Task: estimate the r2SCAN meta-GGA result for monoclinic PdAg₂ [No. 12].
Answer: volume 16.4 Å³ per atom

Task: estimate the HSE06 hybrid DFT result for rhombohedral Mg₃MoO₆ [No. 146].
Answer: calculated least direct gap 4.02 eV

Q: What does r2SCAN meta-GGA give for 4H-zinc monosulfide [No. 186]?
A: The lattice thermal conductivity along a at 300 K by the Boltzmann equation in r2SCAN is 31.35 W/(m K), the lattice thermal conductivity along b at 300 K by the Boltzmann equation in r2SCAN is 31.35 W/(m K), the lattice thermal conductivity along c at 300 K by the Boltzmann equation in r2SCAN is 30.18 W/(m K), the free path beyond which half of the heat is carried at 300 K by the Boltzmann equation in r2SCAN is 330.0 nm, the mean lattice thermal conductivity with one isotope of each element at 300 K by the Boltzmann equation in r2SCAN is 33.60 W/(m K) and the share of the heat-carrying phonons' scattering that is by four-phonon collisions at 300 K by the Boltzmann equation in r2SCAN is 17.7 %.
As measured, ZnS (phase not stated) has a thermal conductivity of 27 W/(m K) (polycrystal, CVD, multispectral grade). As measured, ZnS (wurtzite, P63mc) has a thermal conductivity of 27 W/(m K) (in the basal plane).

Task: estimate the Boltzmann equation in r2SCAN+rVV10 result for cubic ordered ZnTe₀.₇₅Se₀.₂₅ [No. 215].
Answer: share of the lattice thermal conductivity that is tunnelling between modes at 300 K by the Boltzmann equation in r2SCAN 1.57 %, ratio of the best direction's lattice thermal conductivity to the worst's at 300 K by the Boltzmann equation in r2SCAN 1.00, lattice thermal conductivity in its worst direction at 300 K by the Boltzmann equation in r2SCAN 13.50 W/(m K), mean width of the phonons, as a share of their frequency, at 300 K by the Boltzmann equation in r2SCAN 1.01 % and mean lattice thermal conductivity in r2SCAN with dispersion forces at 300 K 13.5 W/(m K)

Q: What does r2SCAN meta-GGA give for tetragonal FeCo₃Al₂ [No. 123]?
A: The largest atomic moment is 3.03 μB, the magnetisation is 0.89 T, the size of the spin polarisation at Fermi level is 40 % and the lead of parallel spins over the best other order is 21 meV per magnetic atom.

Q: What does r2SCAN meta-GGA give for TaO(PO4) [P4/n]?
A: The net moment is 0.00 μB per atom.

Q: What does r2SCAN meta-GGA give for MnSi2 [P4/mmm]?
A: The depth of absorption at 30.4 nm by TDDFT is 59.0 nm, the depth of absorption at 58.4 nm by TDDFT is 15.9 nm, the reflectance at 30.4 nm by TDDFT is 0.37 % and the reflectance at 58.4 nm by TDDFT is 25.5 %.

Q: What does DD-r2SCANH with spin-orbit coupling give for rhombohedral ThZnAsN [No. 166]?
A: The excess of the least direct gap over the band gap by DD-r2SCANH is 0.13 eV.

Q: What does HSE06 hybrid DFT give for magnesium manganese orthosilicate olivine?
A: The calculated band gap is 4.53 eV.

Task: estimate the r2SCAN+rVV10 result for tetragonal YHfRh [No. 129].
Answer: energy of formation -0.61 eV per atom

Q: What does HSE06 hybrid DFT give for orthorhombic CuPdSbS₃ [No. 19] (temperature: 300)?
A: The lattice thermal conductivity along c at 300 K by the Boltzmann equation in HSE06 is 2.50 W/(m K).

Task: estimate the r2SCAN+rVV10 result for cubic Ag₃TaTe₄ [No. 215].
Answer: net moment 0.00 μB per atom